Computed values

Within TASK, monoclinic C₁₆H₁₂Te₂ (space group P2₁, no. 4) is found to have a calculated E_g of 2.51 eV.
Experimentally, unstrained SiO2 (phase not stated) has a band gap of 9.0 eV (indirect). Within GGA-PBEsol, coesite (SiO₂) (+2% equibiaxial strain in (100), other strain components zero) is found to have a calculated E_g of 5.33 eV.
Within HSE06, MgZnAsH (space group R-3m) is found to have a calculated E_g of 1.48 eV.
Within r²SCAN, orthorhombic intermetallic Mo₃RuIrPt (space group Amm2, no. 38) (-1.2% [001] uniaxial strain) is found to have a calculated E_g of 0.00 eV.
Within r²SCAN, tetragonal gold tin antimonide (Au₂SnSb) (space group P4/mmm, no. 123) (-1.6% [110] uniaxial strain) is found to have a calculated E_g of 0.00 eV.
tetragonal intermetallic MnIr₂Zn (space group P4/mmm, no. 123) was studied in PBEsol+DMFT (remark: not the ground state), where its calculated E_g equals 0.00 eV.
tetragonal magnesium mercury lead phosphide (MgHgPb₂P₄) (space group I4̄, no. 82) was studied in HSEsol, where its calculated E_g equals 0.19 eV.
GaVO4 (space group Pnc2) (on the lattice of GaNbO4) was studied in HSE06, where its calculated E_g equals 3.09 eV.
monoclinic Sn₂Ge₂SeTe₃ (space group Pm, no. 6) (-1.6% [010] uniaxial strain) was studied in HSE06, where its calculated E_g equals 0.72 eV.
trigonal titanium molybdenum rhenium sulfide (TiMoReS₆) (space group P3m1, no. 156) was studied in HISS, where its calculated E_g equals 0.00 eV.
Within WC, rhombohedral yttrium thallium selenide (YTlSe₂) (space group R3̄m, no. 166) (cell parameters taken from ScTlSe₂) is found to have a calculated E_g of 0.73 eV.
Within HSE12s, tetragonal Mn₂GeSe₄ (space group I4̄2m, no. 121) (-0.8% [001] uniaxial strain) is found to have a calculated E_g of 2.10 eV.